When the (11-20) surface of CuZnOS (P3m1) (8.3 Å film) is calculated with DFT-LDA, the computed band gap is 0.00 eV.
We ran HSEsol on Rh5Pt3 (P4/mmm) and found that its computed band gap is 0.00 eV.
We ran rVV10 on a sheet of Mg2Al2S3Te2 (P-3m1) (1 layer) and found that its computed band gap is 2.41 eV.
When the BaAu₂AgGa(100) surface (I4̄m2, #119) (8.9 Å thick film) is calculated with SCAN+rVV10, the computed band gap is 0.00 eV.
When Rh₅Cu (P4/mmm, #123) is calculated with SOGGA, the computed band gap is 0.00 eV.
When the RbHgBiBr₆(112̄0) surface (P312, #149) (11.0 Å thick film) is calculated with HSEsol, the computed band gap is 3.72 eV.
Measurements on CuGaS2 (chalcopyrite, I-42d) find a band gap of 2.38 eV (298 K). When CuGaS₂ (Fdd2, #43) is calculated with DFT (PBEsol) (remark: doubtful: it relaxed to a cell whose proportions differ from the given one's by over 8%), the computed band gap is 0.71 eV.
We ran DFT (PBEsol) on Li₃AcBi₂ (P3̄m1, #164) (remark: doubtful: the gap is so narrow that the bands may be crossed or inverted) and found that its computed band gap is 0.12 eV.
We ran DFT (PBEsol) on the LaZnAs₂(100) surface (P4/nmm, #129) (4.1 Å thick film) and found that its computed band gap is 0.00 eV.
When Li₄YLu₃Pt₄Ge₄ (P4̄3m, #215) is calculated with HSE06 hybrid DFT, the computed band gap is 0.90 eV.
We ran DFT (PBEsol) on a (110) surface slab of MoO₂ (~10 Å thick, outermost O replaced by Se) and found that its computed band gap is 0.00 eV.
When Zr3TaS8 (R-3m) is calculated with DFT-LDA, the computed band gap is 0.00 eV.